Nb₂NiSi₂ (Immm, no. 71), neutral Ni_Nb center, 35 atoms per supercell, pure elements as reference
functional: SevenNet-l3i5 (machine-learned potential)
E_form: 1.36 eV

MgScAlO₄ (Imma, no. 74), neutral Sc_Al center, 28-site supercell
functional: HSE06
theoretical max. energy gap near E_F: 5.913 eV
theoretical E_LUMO − E_HOMO: 5.913 eV